Q: What does r2SCAN meta-GGA give for tetragonal Cr3MnNi12 intermetallic [#123]?
A: The net magnetization is 0.91 μ_B/atom.

Q: What does r2SCAN meta-GGA give for monoclinic IrPt6Zn intermetallic [#12]?
A: The net magnetization is 0.10 μ_B/atom.

Q: What does r2SCAN meta-GGA give for Ni2RhZn [I4/mmm]?
A: The net magnetization is 0.37 μ_B/atom.

Task: estimate the r2SCAN meta-GGA result for tetragonal CrFe2 intermetallic [#139].
Answer: net magnetization 1.30 μ_B/atom

Task: estimate the r2SCAN meta-GGA result for Ca2NpN3 [C2/m].
Answer: net magnetization 0.33 μ_B/atom

Task: estimate the r2SCAN+U result for ZnMnGe2O6 [C2/c].
Answer: net magnetization 0.00 μ_B/atom

Task: estimate the r2SCAN meta-GGA result for tetragonal Fe4Ni4Rh5 intermetallic [#87].
Answer: net magnetization 1.47 μ_B/atom

Q: What does r2SCAN meta-GGA give for orthorhombic Ti8VGa2 intermetallic [#71]?
A: The net magnetization is 0.00 μ_B/atom.

Q: What does r2SCAN+rVV10 give for RaLa2MnS5 [I4/mcm]?
A: The net magnetization is 0.00 μ_B/atom.

Task: estimate the r2SCAN+U result for Tl3UF8 [I4/mmm].
Answer: net magnetization 0.08 μ_B/atom

Task: estimate the r2SCAN meta-GGA result for CaCoIrAs2 [I-4m2].
Answer: net magnetization 0.00 μ_B/atom

Q: What does r2SCAN+U give for monoclinic Ni3(PO4)2 (nickel phosphate) [#14]?
A: The net magnetization is 0.00 μ_B/atom.

Q: What does r2SCAN meta-GGA give for rhombohedral silver nickel telluride AgNiTe2 [#166]?
A: The net magnetization is 0.14 μ_B/atom.

Q: What does r2SCAN meta-GGA give for orthorhombic FePd3Cu intermetallic [#63]?
A: The net magnetization is 0.84 μ_B/atom.

Task: estimate the r2SCAN+U result for orthorhombic silver nickel fluoride AgNiF3 [#63].
Answer: net magnetization 0.00 μ_B/atom

Task: estimate the r2SCAN+U result for trigonal SrMnSeO6 [#149].
Answer: net magnetization 0.00 μ_B/atom